First-principles data

| compound | space group | theory | VB spin splitting [meV] | valence-band spin-splitting strength αv [eV Å] | SOC-induced conduction-band spin splitting [meV] | SOC-induced spin-splitting parameter α (conduction band) [eV Å] |
|---|---|---|---|---|---|---|
| Mo₂O₃(PO₄)₂ | P2₁/m | r²SCAN + spin-orbit coupling | 0.00 | 0.00 | 0.00 | 0.00 |